Simulation summary

Sn2Pt9Pd (P4/mmm) by DFT-r2SCAN => unscreened plasma energy of free electrons 3.78 eV, least unscreened plasma energy over polarisations 3.30 eV, lowest plasmon 23.40 eV, plasmonic quality −ε1/ε2 at 633 nm 0.30, sunlight absorbed by an opaque piece 36 %, daylight through a 10 nm film 18 %
Cu2GeO3 (Cc) by DFT-HSE06 => theoretical least direct gap 1.71 eV, theoretical band gap with spin-orbit coupling 1.53 eV